First-principles data

Formula	Symmetry	Case	Theory	Remark	Result
wurtzite cadmium telluride(10-10) slab	-	film 12.1 angstroms in thickness	SevenNet-0 (machine-learned potential)	-	surface energy 0.15 J/m²
CaCuP	P6_3/mmc	-	r²SCAN	doubtful	DOS within ~0.2 eV of EF 0.049 states/eV per atom
PbGeO4	Cmmm	-	SevenNet-0 (machine-learned potential)	-	cell volume per atom 12.1 Å³/atom
In4Ga4Sb3AsBi4	R3m	-	PET-OMAD-S (machine-learned potential)	-	G_Hill 17.58 GPa; VRH-averaged elastic modulus E 46.08 GPa; C11 65.78 GPa; C12 28.49 GPa; C13 25.40 GPa; C33 75.98 GPa
CsRb5O6	Imm2	-	GGA-PBEsol	-	harmonic mean of the directional hole effective masses 2.334 m₀; G_Hill 9.99 GPa; VRH-averaged elastic modulus E 26.79 GPa; largest normal-mode wavenumber at the simulation cell's Brillouin-zone center 843.7 cm⁻¹; formation energy referenced to the Immm phases of CsO and RbO 3.924 meV per atom; isotropic Poisson ratio (VRH) 0.341
CsOs2O6	I41/amd	-	r²SCAN	-	DOS within ~0.4 eV of EF 0.628 states/eV per atom
Bi3SbPO4Cl	Cm	-	GGA-PBE	-	cell volume per atom 19.2 Å³/atom
Hg2MnReO6	Fm-3m	-	GGA-PBEsol	not the ground state	calculated bandgap 0.00 eV
Mg2ZnSi2(001) slab	P2/c	film 10.0 angstroms in thickness	GGA-PBE	-	DOS within ~0.2 eV of EF 0.136 states/eV per atom
Heusler LiAg2In	-	point defect Lu_Ag, 1 of 16 replaced	GGA-PBE	-	DOS within ~0.4 eV of EF 0.340 states/eV per atom
AlBN2	Cm	-	PBE+D3(BJ)	doubtful: it includes the strain energy of another functional's geometry	formation energy from the elements -1.24 eV atom⁻¹
Mg5HgSTe3Se2	Cm	-	GGA-PBEsol	-	formation energy from the elements -0.88 eV atom⁻¹